First-principles data

When the reaction BH3(g) + H* → BH2* + H2(g) (exchange with a surface group; the two bonds swap partners) at a surface Si atom on hydrogen-terminated Si(001)-2×1 surface, in-plane strain +3.0% (positive = tensile) (2.51 nm² simulation cell) is calculated with HSE06-D3(BJ)//r²SCAN+rVV10 (remark: not checked against measurements), the adsorption energy before reaction, E(adsorbed) − E(separated) is -0.93 eV, the E(separated products) − E(separated reactants) is -0.13 eV, the pre-desorption reaction energy, from separated reactants to adsorbed products is -0.19 eV and the energy needed to release the adsorbed product into the gas phase is 0.07 eV. We ran rev-vdW-DF2//r²SCAN+rVV10 on the etch step (*O)2SiF2 + H2S(g) → (*O)SiF2(SH) + *OH (H2S breaking the Si-O back bond; once the site has reacted with 1 HF) on SiO2 (amorphous, OH surface density 4.1/nm²) (Si center, neighbors before reaction F (1.57 Å), F (1.58 Å), O (1.60 Å) and O (1.61 Å), scission of the 1.61 Å bond, 1.45 nm² cell) (remark: not checked against measurements; one patch of a glass that a learned potential made; one site of one small amorphous model; the surface is metastable, as it has a lower form) and found that its E_ads = E(surface + reactant) − E(surface) − E(reactant) is -0.39 eV, its E_rxn (product minus isolated reactants) is 0.23 eV and its energy change on forming the product from the separated reactants at the most favourable site identified is 0.12 eV.